Simulation summary

Compound  Case  Functional  Remark  Result
hydroxylated monoclinic ZrO2(-111), with 4.5 bridging OH per nm²  I atom (bonded to 2 Zr of the surface) of reacted SiH2I2 (split into SiH2 (on O and Zr), I (on Zr) and I (with no bond to the surface)), coverage 0.75 per nm²  HSE06 ΔSCF on r²SCAN+rVV10 geometries  not checked against measurements; other products may be lower  E_B(I 3d5/2) − E_B(I 3d5/2, I bonded to Si in SiH₂I₂ gas) -3.13 eV
a-In–Ga–Zn–O with cation ratio In:Ga:Zn = 4:2:3  O atom (bonded to 4 Zn; 3.35 Å from the defect) at an O vacancy holding one H (charge +1; as H on metal; the missing O was bonded to 1 In, 1 Ga and 2 Zn; nearest metals Zn at 1.9 Å, Zn at 2.0 Å, Ga at 2.9 Å, Ga at 3.0 Å and In at 3.7 Å)  DFT (r2SCAN)  not checked against measurements; a learned potential made the glass; includes a lasting rearrangement of the glass; without the cell's charged background, about 0.2 eV higher per unit of positive charge; with the core hole its sign may differ  initial-state contribution to the O 1s binding energy shift from the average over O atoms in the defect-free film 0.16 eV; initial-state oxygen 1s core-electron binding energy minus that of the same atom without the defect 0.00 eV
non-crystalline Ga-Zn oxide of metal composition Ga:Zn = 2:1  Ga atom (bonded to 4 O at 1.79 to 1.88 Å), pristine structure from quench run 2  HSE06 on r²SCAN geometries  such values missed their lab check; a learned potential made the glass  ⁷¹Ga quadrupole coupling constant (C_Q) 19.6 MHz
aqueous conversion of [Co(C2H4NO2)(OH)(H2O)3] (octahedral, quartet, ligand bound by 1 amine N and 1 carboxyl O) to [Co(C2H4NO2)(OH)(H2O)] (tetrahedral, quartet, ligand bound by 1 amine N and 1 carboxyl O)  balanced by liquid water; ligand, in any protonation state: glycinate  PBE0-D3(BJ)/SMD//B3LYP-D4 with no outer waters  not checked against measurements  standard free energy change ΔG° at 25 °C -8.6 kJ/mol
an O vacancy near the interface of HfO2/SiO2 on Si0.5Ge0.5(001) strained to Si  0.1 Å into the amorphous SiO2 from interface 1, the upper (001) face of Si0.5Ge0.5 against SiO2, at a site bonded to 2 Si  hybrid DFT (HSE06)  one site in one model; not converged with the cell's size; this method missed its lab check  Hubbard U of the defect level, U_eff, with q = -1 as the middle charge state -1.80 eV
Si(100)(2×1)-F, one F atop each dimer atom  etch step (*Si)SiF3 + HF(g) → *SiH + SiF4(g) (HF breaking the last Si-Si back bond; once the site has reacted with 2 F2), lateral cell area of 1.18 nm²  transition-state theory on HSE06-D3(BJ)//r²SCAN+rVV10  r2SCAN+rVV10 missed its lab check on barriers  common logarithm of the reaction frequency per free site in s⁻¹ at 25 °C, gas supplied at 1 Torr -20.9; common logarithm of the reaction frequency per free site in s⁻¹ at 250 °C, gas supplied at 1 Torr -10.9; common logarithm of the reaction frequency per free site in s⁻¹ at 600 °C, gas supplied at 1 Torr -5.5; log10 of the first-order rate constant in s⁻¹ for reaction of the adsorbed reactant at 25 °C -13.6
SiCl* + H* → HCl* + Si* step on the Co/Si-terminated (100) facet of CoSi  -  rev-vdW-DF2  -  silicon-chlorine distance in the activated complex (bond being broken) 3.53 Å; chlorine-hydrogen distance in the activated complex (bond being formed) 1.52 Å; imaginary frequency of the transition state (magnitude, rigid slab) 681 1/cm; q_Bader(ads) at the TS -0.05 e; ΔZPE‡ (forward) -0.08 eV
reconstruction of the clean β-phase Ga₂O₃ (010) face, with 7.3 O removed per nm² and 2 F put in place of each  removal of one surface atom as GaF3(g), lateral cell area of 1.37 nm²  r²SCAN+rVV10  not checked against measurements; a rebuilt layer, which a real surface needn't reach; an upper bound  removal energy at the easiest site found, with any ligands taken from the surface 4.73 eV